Computed values

Crystal	Case	Functional	Remark	Result
platinum interstitial in amorphous Ni$_{55}$W$_{45}$	optimized from starting points in the largest free-volume pockets, avg. over sites	RPBE on r²SCAN geometries	not checked against measurements; a learned potential made the glass; other atoms move most in some hops	solution energy at the easiest hop's saddle (against bulk Pt) 1.47 eV
an extra In atom in amorphous Ru46W28N26	relaxed from the largest voids, mean over sites	DFT-r2SCAN	this method missed its lab check; a learned potential made the glass; other atoms move most in some hops; an estimate, as the glass settled further at some sites; single hops understate the barrier to diffusion	solution energy at the easiest hop's saddle (against bulk In) 2.97 eV